Compound, Space group, System, Method, Remark, Result
trigonal AcCuTeO6, "P312, trigonal", -, r2SCAN+D3(BJ), doubtful, reciprocal of the direction-averaged inverse hole effective mass 4.996 m_0
trigonal Cs3F2Cl, "P-3m1, trigonal", -, DFT-r2SCAN, doubtful, reciprocal of the direction-averaged inverse hole effective mass 4.280 m_0
rhombohedral MgPbSe2, "R3m, rhombohedral", -, mBEEF, -, reciprocal of the direction-averaged inverse hole effective mass 0.407 m_0
Zn2SeTe, I-42m, -, DFT-PBEsol, -, reciprocal of the direction-averaged inverse hole effective mass 0.210 m_0
rhombohedral KRbSn2S3, "R-3m, rhombohedral", -, DFT-PBEsol, doubtful, reciprocal of the direction-averaged inverse hole effective mass 0.279 m_0
orthorhombic Cs2K4IBr5, "Cmmm, orthorhombic", -, r2SCAN+D4, doubtful, reciprocal of the direction-averaged inverse hole effective mass 1.040 m_0
triclinic AgGaP2Se5S, "P1, triclinic", -, r2SCAN+D3(BJ), -, reciprocal of the direction-averaged inverse hole effective mass 0.705 m_0; 50th-percentile optical transition energy 4.818 eV; ΔH_mix relative to AgGaP2S6 (C2) and AgGaP2Se6 (C2) 1.994 meV atom⁻¹
monoclinic Mg2VI6, "C2/m, monoclinic", "ultrathin sheet, 2 layers", EV93, doubtful, reciprocal of the direction-averaged inverse hole effective mass 3.464 m_0
monoclinic Al6P5Sb, "C2, monoclinic", -, BEEF-vdW, doubtful, reciprocal of the direction-averaged inverse hole effective mass 0.348 m_0
rhombohedral CsRbSrSe2O8, "R3m, rhombohedral", -, DFT-PBEsol, doubtful, reciprocal of the direction-averaged inverse hole effective mass 5.900 m_0
CdHgS2, Fdd2, -, DFT-PBEsol, doubtful: the gap is so narrow that the bands may be inverted, reciprocal of the direction-averaged inverse hole effective mass 0.082 m_0
Nb4Co4SiGe3, P-43m, -, DFT-PBEsol, doubtful, reciprocal of the direction-averaged inverse hole effective mass 0.561 m_0